formula & symmetry & case & method & remark & result \\
\hline
TiWCP & R3m & - & DFT (PBE) & - & density of states N(E) averaged over approximately E$_F$ ± 0.2 eV 0.523 states/eV per atom; ⟨v$_F$⟩ 3.918 10⁵ m/s \\
(110)-oriented cubic BeCo$_2$Ti surface & Fm$\bar{3}$m, no. 225 & film thickness 5.9 Å & r2SCAN meta-GGA & - & density of states N(E) averaged over approximately E$_F$ ± 0.2 eV 0.880 states/eV per atom \\
(11$\bar{2}$0)-oriented hexagonal HfN$_2$Zr surface & P$\bar{6}$m2, no. 187 & film thickness 9.4 Å & DFT (PBE) & - & density of states N(E) averaged over approximately E$_F$ ± 0.2 eV 0.504 states/eV per atom \\
tetragonal tungsten hemiboride (W$_2$B) & I4/mcm, no. 140 & - & r2SCAN meta-GGA & - & density of states N(E) averaged over approximately E$_F$ ± 0.2 eV 0.530 states/eV per atom \\
(11$\bar{2}$0)-oriented hexagonal HfN$_2$Ti surface & P$\bar{6}$m2, no. 187 & film thickness 9.2 Å & DFT (PBEsol) & - & density of states N(E) averaged over approximately E$_F$ ± 0.2 eV 0.584 states/eV per atom \\
(11$\bar{2}$0)-oriented hexagonal GaHf surface & P$\bar{6}$m2, no. 187 & film thickness 9.4 Å & DFT (PBE) & - & density of states N(E) averaged over approximately E$_F$ ± 0.2 eV 0.863 states/eV per atom \\
2H-tantalum(IV) sulfide & - & nanosheet, N = 2 layers & rev-vdW-DF2 & - & density of states N(E) averaged over approximately E$_F$ ± 0.2 eV 0.753 states/eV per atom \\
(100)-oriented monoclinic Mo$_3$W$_2$ surface & C2/m, no. 12 & film thickness 6.5 Å & DFT-LDA & - & density of states N(E) averaged over approximately E$_F$ ± 0.2 eV 1.097 states/eV per atom \\
(11$\bar{2}$0)-oriented hexagonal AgCd surface & P$\bar{6}$m2, no. 187 & film thickness 7.5 Å & DFT (PBEsol) & doubtful & density of states N(E) averaged over approximately E$_F$ ± 0.2 eV 0.432 states/eV per atom \\
hcp cadmium metal & P6$_3$/mmc, no. 194 & - & SCAN & - & density of states N(E) averaged over approximately E$_F$ ± 0.2 eV 0.198 states/eV per atom; ⟨v$_F$⟩ 15.14 10⁵ m/s \\
(100)-oriented C11b PdZr$_2$ surface & - & film thickness 6.6 Å & DFT (PBEsol) & - & density of states N(E) averaged over approximately E$_F$ ± 0.2 eV 1.049 states/eV per atom \\
orthorhombic HfNZr & Cmmm, no. 65 & - & r2SCAN meta-GGA & - & density of states N(E) averaged over approximately E$_F$ ± 0.2 eV 0.411 states/eV per atom \\
ThPd2Si2 & - & (100) film, about 10 Å thick & DFT-LDA & - & density of states N(E) averaged over approximately E$_F$ ± 0.2 eV 0.698 states/eV per atom \\
Fe2PtPd & Pmmm & (110) surface, 6.5 Å film & DFT-LDA & - & density of states N(E) averaged over approximately E$_F$ ± 0.2 eV 0.947 states/eV per atom; largest atomic spin magnetic moment 2.901 Bohr magnetons \\
tetragonal Nb$_5$Sb$_4$ & I4/m, no. 87 & - & DFT (PBE) & - & density of states N(E) averaged over approximately E$_F$ ± 0.2 eV 0.463 states/eV per atom \\
TaW3Si8 & Cmmm & (010) surface, 11.8 Å film & DFT (PBE) & - & density of states N(E) averaged over approximately E$_F$ ± 0.2 eV 0.427 states/eV per atom \\
rhombohedral Ga$_2$NP & R3m, no. 160 & - & r2SCAN meta-GGA & - & density of states N(E) averaged over approximately E$_F$ ± 0.2 eV 0.060 states/eV per atom \\
AgTh$_2$ & - & (101) surface slab, about 9 Å thick, with zinc in place of the outermost silver & r2SCAN meta-GGA & - & density of states N(E) averaged over approximately E$_F$ ± 0.2 eV 1.288 states/eV per atom \\
(100)-oriented orthorhombic Si$_2$TiZr surface & Pmn2$_1$, no. 31 & film thickness 7.5 Å & optB88-vdW & - & density of states N(E) averaged over approximately E$_F$ ± 0.2 eV 0.609 states/eV per atom \\
trigonal Co$_2$Rh & P$\bar{3}$m1, no. 164 & - & DFT (PBEsol) & - & density of states N(E) averaged over approximately E$_F$ ± 0.2 eV 1.266 states/eV per atom; ⟨v$_F$⟩ 3.128 10⁵ m/s; spin polarisation in the vicinity of the Fermi level -41.27 %; largest atomic spin magnetic moment 1.852 Bohr magnetons \\
Pd2Si & P-62m & (10-10) surface, 22.2 Å film & DFT-LDA & - & density of states N(E) averaged over approximately E$_F$ ± 0.2 eV 0.210 states/eV per atom \\
yttrium diboride (YB$_2$) & - & (11$\bar{2}$0) surface slab, thickness ≈ 10 Å & r2SCAN meta-GGA & - & density of states N(E) averaged over approximately E$_F$ ± 0.2 eV 0.465 states/eV per atom \\
(010)-oriented orthorhombic Ge$_2$NiPt surface & Pmc2$_1$, no. 26 & film thickness 18.2 Å & DFT (PBEsol) & - & density of states N(E) averaged over approximately E$_F$ ± 0.2 eV 0.451 states/eV per atom \\
(110)-oriented tetragonal AlCdCuMn surface & P4mm, no. 99 & film thickness 6.0 Å & DFT-LDA & - & density of states N(E) averaged over approximately E$_F$ ± 0.2 eV 0.693 states/eV per atom; spin polarisation in the vicinity of the Fermi level -35.55 %; largest atomic spin magnetic moment 3.772 Bohr magnetons \\